First-principles data

When PNO [P32] is calculated with RPA@r2SCAN, the energy difference ΔE with respect to the I212121 phase is 21.39 meV atom⁻¹.